Calculated properties

| Compound | Space group | Case | Theory | Remark | Result |
|---|---|---|---|---|---|
| B-doped diamond (Fd-3m) with [B] = 1.4×10²¹ cm⁻³ (0.781 at.% on C sites) | - | periodic array of neutral dopants, at the undoped r2SCAN lattice, no spin-orbit coupling | r²SCAN | not checked against measurements | hole Fermi energy (E_v − E_F) with the acceptors replaced by host atoms and their holes compensated by jellium 0.342 eV |
| 4H-CSi | P6_3mc, No. 186 | vanadium dopant on a Si site complexed with the C self-interstitial, 4H polytype, charge +1, spin 1, on the quasi-cubic site of Si, about C3v symmetry, nucleus: Si with 4 C at 1.85 to 1.90 Å, 3.21 Å from the atom with the most spin, mean of 6 alike | HSE | the ground state is unsure | spin-up minus spin-down electron count in the atom's Voronoi cell 0.007 electrons; atomic s spin population ρ_s (PAW sphere) 0.002 electrons; p-projected spin magnetization within the atom's PAW sphere 0.001 electrons; d-orbital spin population in the atom's PAW sphere 0.001 electrons |
| phosphosilicate glass with one P to eight Si (modelled as Si32P4O74) | - | reaction P-O + H2S → P-SH + H-O of one molecule with one P-O bond, at one 1.58 Å bond picked for a low transition state, with the attacked P bonded to 4 O, and the leaving O to 1 P and 1 Si at an angle of 143° to the bond, at the transition state | r2SCAN+rVV10 | the glass is a bond-switching model; other bonds change too; the highest of 2 saddles; a higher saddle may lie on the way | interatomic distance from the attacked P center to the leaving-group O 2.16 angstrom; distance between the attacked P and the S of the molecule 2.09 angstrom; S–H distance (S from the molecule, H the transferred atom) 3.72 angstrom; distance between the leaving O and the transferred H 1.70 angstrom |
| clean Cu2O(111) | - | surface Cu atom (bonded to O, and to C of the adsorbate; 0.5 Å below the adsorbate-free surface's top heavy atom) beside intact adsorbed hexafluoroacetylacetone (enol), coverage 0.81 per nm² | r2SCAN+rVV10 | another termination may be more stable; the surface is metastable, as it has a lower form; includes a rearrangement of the slab; at best metastable, as a reacted form is lower | d_Cu-O 1.88 angstrom; interatomic distance of the Cu-C bond (substrate to adsorbate) 1.99 angstrom |
| reaction Cu(P(CH3)3)(Cp)* → Cu(cyclo[CCHCHCHCH])(P(CH3)3)* + H* on Al-terminated θ-CuAl2(001) precovered with 2.7 CH3CH(CH2)CH3 per nm² | - | 1.83 nm² cell | harmonic transition-state theory on RPBE//rev-vdW-DF2 | the barrier may be far too high, as the path may not begin at the reactant's lowest pose; the surface itself rearranges; the search may have missed a lower arrangement of the layer; may be too fast, as any rise to the separated fragments isn't counted | decadic logarithm of the reactive sticking coefficient at 300 °C in the absence of blocking by the layer -17.0 |
| reaction Ru(cymene)(tmm)* → Ru(cyclo[C(CH(CH3)2)CHCHC(CH2)CHCH])(tmm)* + H* on Ru(0001) precovered with 7.5 NH per nm² | - | 1.59 nm² cell, cymene: p-cymene, tmm: trimethylenemethane | r2SCAN+rVV10//rev-vdW-DF2 | the same calculation in rev-vdW-DF2 missed its lab check on clean surfaces' barriers; the layer has a lower arrangement that the search missed; any barrier to entering the layer is left out | transition-state energy relative to the gas-phase reactant -0.76 eV |
| hydroxylated hexagonal La2O3(0001), with 10.0 OH per nm² | - | surface O atom (bonded to 2 La, and to Si of the adsorbate; 0.1 Å above the adsorbate-free surface's top heavy atom) beside reacted SiCl4 (split into Cl3Si (on O) and Cl (on La)), coverage 0.83 per nm² | PBEsol ΔSCF on r2SCAN+rVV10 geometries | its lab check passed, but had no case like this; one of several forms of this termination; the surface is metastable, as it has a lower form; the substrate's O line converged slowly; other products may be lower; a little less sure, as it converged slowly | O 1s binding energy shift relative to the substrate peak 2.01 eV |
| amorphous In-Ga-Zn oxide (In:Ga:Zn = 5:1:6) | - | In atom (bonded to 5 O at 2.07 to 2.24 Å), defect-free, quenched sample 6 | HSE06 on r2SCAN geometries | such values missed their lab check, which had only other elements; a learned potential made the glass | ¹¹⁵In quadrupolar coupling constant C_Q -160 MHz |